DFT-r2SCAN gives La5Au4Zn (P4/mmm) a position of the reflectivity dip of 720 nm and a dip reflectivity R_dip of 57 %.
DFT-r2SCAN gives hexagonal AsAuYb (P6₃/mmc, hexagonal) a mean atomic volume of 21.7 Å³/atom.
r2SCAN+rVV10 gives trigonal Cs₃F₂H (P3̄m1, trigonal) a number of electrons in occupied 5p states per Cs atom of 5.9, a VBM-referenced center of mass of the occupied Cs 5p partial DOS of -7.91 eV, a number of electrons in occupied 1s states per H atom of 1.6, a VBM-referenced center of mass of the occupied H 1s partial DOS of -0.09 eV, a number of electrons in occupied 2p states per F atom of 5.8 and a VBM-referenced center of mass of the occupied F 2p partial DOS of -3.06 eV.
DFT-r2SCAN predicts that orthorhombic GdNiSn (Pnma, orthorhombic) has a CIELAB lightness L* of 73, an a* (CIELAB colour) of 0.00, a CIELAB b* of 3 and a C*_ab of 3.